Compound & System & Method & net IAO charge on the outer-sphere waters [e] \\
\hline
aqueous [Ti(C9H6NO)(OH)3(H2O)] & octahedral, singlet, ligand bound by 1 phenolic O and 1 ring N; ligand, in any protonation state: 8-hydroxyquinolinate & ωB97M-V/SMD//B3LYP-D4 with 12 explicit outer waters & 0.05 \\
[Al(C2H7O7P2)(H2O)4]²⁺(aq) & octahedral, singlet, ligand bound by 2 phosphoryl O, protonated at alcohol O and phosphoryl O ×3; ligand, in any protonation state: 1-hydroxyethane-1,1-diphosphonate & ωB97M-V/SMD//B3LYP-D4 with 12 explicit outer waters & 0.88 \\
[Ga(C4H4O6)(H2O)4]+ (solvent: water) & octahedral, singlet, ligand bound by 1 alcohol O and 1 carboxyl O, protonated at alcohol O and carboxyl O; ligand, in any protonation state: L-tartrate & ωB97M-V/SMD//B3LYP-D4 with 12 explicit outer waters & 0.45 \\
[Cu(NO3)2(H2O)2]⁻(aq) & tetrahedral, singlet, ligand bound by 2 O; ligand, in any protonation state: nitrate & ωB97M-V/SMD//B3LYP-D4 with 12 explicit outer waters & -0.22 \\
[Ru(C2H8N2)(H2O)4]²⁺(aq) & octahedral, singlet, ligand bound by 2 amine N; ligand, in any protonation state: ethylenediamine & ωB97M-V/SMD//B3LYP-D4 with 12 explicit outer waters & 0.40 \\
aqueous [VO(C6H7O7)(OH)(H2O)]⁺ & octahedral, singlet, ligand bound by 1 alcohol O and 2 carboxyl O, protonated at carboxyl O ×3; ligand, in any protonation state: citrate & ωB97M-V/SMD//B3LYP-D4 with 12 explicit outer waters & 0.55 \\
[SnF3]⁻(aq) & trigonal pyramid, spin singlet & ωB97M-V/SMD//B3LYP-D4 with 12 explicit outer waters & -0.34 \\
[Zr(C5H7O2)(OH)(H2O)4]²⁺(aq) & pentagonal bipyramidal, singlet, ligand bound by 2 carbonyl O; ligand, in any protonation state: acetylacetonate & ωB97M-V/SMD//B3LYP-D4 with 12 explicit outer waters & 0.60 \\
[Sn(NH3)(OH)4(H2O)]⁰(aq) & octahedral, S = 0 & ωB97M-V/SMD//B3LYP-D4 with 12 explicit outer waters & -0.19 \\
[VCl(OH)2(H2O)3]⁰(aq) & octahedral, S = 1 & ωB97M-V/SMD//B3LYP-D4 with 12 explicit outer waters & 0.08 \\
[Hf(C2F3O2)(OH)3(H2O)3]⁰(aq) & capped octahedral, singlet, ligand bound by 1 carboxyl O; ligand, in any protonation state: trifluoroacetate & ωB97M-V/SMD//B3LYP-D4 with 12 explicit outer waters & 0.05 \\
[Cu(H3SiO4)(OH)(H2O)3]⁰(aq) & square pyramidal, doublet, ligand bound by 1 O, protonated at O ×3; ligand, in any protonation state: silicate & ωB97M-V/SMD//B3LYP-D4 with 12 explicit outer waters & 0.07 \\
[TaO(C6H4O2)(OH)2(H2O)]⁻(aq) & octahedral, singlet, ligand bound by 2 phenolic O; ligand, in any protonation state: catecholate & ωB97M-V/SMD//B3LYP-D4 with 12 explicit outer waters & -0.13 \\
[Mn(NH3)2(OH)(H2O)3]+ (solvent: water) & octahedrally coordinated, sextet spin state & ωB97M-V/SMD//B3LYP-D4 with 12 explicit outer waters & 0.08 \\
[MoO3F(OH)(H2O)]²⁻ anion in water & octahedral, S = 0 & ωB97M-V/SMD//B3LYP-D4 with 12 explicit outer waters & -0.59 \\
[WO2(C2H3O2)(OH)3]²⁻ anion in water & octahedral, singlet, ligand bound by 1 carboxyl O; ligand, in any protonation state: acetate & ωB97M-V/SMD//B3LYP-D4 with 12 explicit outer waters & -0.58 \\